Calculated properties

ωB97M-V//ωB97X-D3(BJ) gives the gas-phase dissociation CH2(SiMe3)2⁺ → CH2SiMe3 + SiMe3⁺ (parent molecule: bis(trimethylsilyl)methane) (remark: not checked against measurements) a dissociation energy at 0 K of 1.35 eV. DFT (r2SCAN) predicts that a C atom occupying an As lattice site neighboring an As monovacancy in ZB gallium arsenide (in the q = 0 charge state) (remark: such values missed their lab check; one k-point can split like atoms by about 0.3 eV) has an initial-state As 3d binding-energy shift from the perfect crystal (one atom 5.9 Å from the defect's centre) of -0.08 eV. optB88-vdW//r²SCAN+rVV10 gives an inhibitor layer of 3-hexyne (bound by hexyne + H* → C6H11*) on Cu2O(100) with 5.6×10¹⁴ cm⁻² bridging OH (copper native oxide model) (1.43 nm² of surface per supercell) (remark: r2SCAN+rVV10 missed its lab check on layers' densities and losses; this layer may not form) a reaction energy per added molecule (from 0 to 0.7 per nm²) of -1.67 eV, a reaction energy per added molecule (from 0.7 to 1.4 per nm²) of -1.80 eV, a reaction energy per added molecule (from 1.4 to 2.1 per nm²) of -1.83 eV, a reaction energy per added molecule (from 2.1 to 2.8 per nm²) of -1.67 eV and a reaction energy per added molecule (from 2.8 to 3.5 per nm²) of -0.72 eV. RPBE//r²SCAN+rVV10 predicts that the reaction O-Hf(MeCp)2(OMe)* + O3 → O-Hf(MeCp)(OMe)(MeCpO3)* (oxidant's insertion; following O-H* + Hf(MeCp)2Me(OMe) → O-Hf(MeCp)2(OMe)* + CH4; the grafted Hf is bonded to one O of the surface) on α-cristobalite SiO2(101) with 4.9 single silanols per nm² (1.63 nm² cell) (remark: not checked against measurements; one determinant describes ozone poorly) has an activation barrier (from an intermediate) of 0.11 eV, a transition-state energy (relative to the separated reactants) of -0.09 eV, a reverse barrier of 0.25 eV and an overall barrier (largest rise from any state to a later one) of 0.24 eV. vdW-DF2 predicts that ClF3 on the bare (010) surface of orthorhombic NiSi (Pnma, b the shortest lattice parameter) (coverage 0.89 per nm², reacted: split into Cl (on Si) and 3 × F (on Si), 3 Cl-F bonds opened) (remark: not checked against measurements; the thin slab distorts; the surface is metastable, as it has a lower form) has a reactive adsorption energy from the gas (negative if exothermic) of -12.81 eV. rev-vdW-DF2 predicts that the surface step H2O* + I* → HI* + OH* on the (0001) face of ruthenium has a O-H distance in the transition state (breaking bond) of 2.15 Å, a H-I distance in the transition state (forming bond) of 1.71 Å, a magnitude of the transition state's imaginary frequency (rigid slab) of 71 cm-1, a net Bader charge on the adsorbate in the transition state of -0.35 e and a zero-point correction to the forward barrier of -0.16 eV. LAK on r²SCAN geometries predicts that an O atom (bonded to 3 In and 1 Ga; 3.45 Å from the defect) at interstitial H (charge -1; as H on metal; nearest metals In at 1.8 Å, Zn at 2.0 Å, In at 2.8 Å, In at 2.9 Å and Ga at 2.9 Å) in amorphous In-Ga-Zn oxide (In:Ga:Zn = 2:1:1) (remark: such values missed their lab check; a learned potential made the glass; usually not the lowest form at this charge) has a quadrupole coupling C_Q of ¹⁷O of 3.92 MHz. RPBE on rescaled r²SCAN geometries predicts that one B atom captured by the Ti monovacancy in AlTi2C (P63/mmc, hexagonal) (B coordinated by 3 C) (remark: not checked against measurements; the lone vacancy reconstructs, with one Al atom moved from its own site to a site of Ti) has a binding energy of interstitial B to the vacancy (positive if they attract, without zero-point energy) of 0.85 eV and a binding energy of interstitial B to the vacancy (positive if they attract, with zero-point energy from r2SCAN) of 0.82 eV. r²SCAN+rVV10//rev-vdW-DF2 gives the reaction cyclo[C(C)CHCHCHCH]* → CHCHCHC(C)CH* on Ni-terminated δ-Ni2Si(100) (axes b < a < c) (remark: the same calculation in rev-vdW-DF2 missed its lab check) an activation barrier from the adsorbed reactant of 1.63 eV. transition-state theory on optB88-vdW//r²SCAN+rVV10 predicts that MoCl5 adsorbed on a full inhibitor layer of acetic acid (bound by AcOH + OH* → C2H3O2* + H2O; 5.7 per nm²), less one molecule per cell, on native oxide of Co metal (wurtzite CoO(0001) model, 5.7 bridging OH groups per nm²) (1.40 nm² of surface per supercell) (remark: not checked against measurements; it binds more strongly between the inhibitors; this method nearly closes the oxide's gap; with estimated vibrations) has a Arrhenius activation energy of molecular desorption (400 °C) of 1.38 eV, a log10 of the rate constant of molecular desorption in s⁻¹ (250 °C) of 3.8, a log10 of the rate constant of molecular desorption in s⁻¹ (400 °C) of 6.7 and a log10 of the rate constant of molecular desorption in s⁻¹ (550 °C) of 8.6. DFT (PBEsol) predicts that zinc blende GaN with B on 4.17% of the cation sites (stress-free, one quasi-random Ga46B2N48 cell) (remark: not checked against measurements) has an energy relative to the wurtzite phase of 8.9 meV per formula unit. r²SCAN on HSE06 geometries predicts that a Si atom occupying a Hf lattice site neighboring a native O interstitial in monoclinic hafnium oxide (charge -1, spin 1/2, about C1 symmetry, nucleus: O with 1 Si at 1.63 Å and 1 Hf at 2.23 Å, part of the defect, 1.98 Å from the atom with the most spin) (remark: this charge is never the stable one) has a quadrupole coupling eQVzz/h of ¹⁷O of -6.12 MHz and a net spin on the atom (in its Voronoi cell) of 0.455 electrons.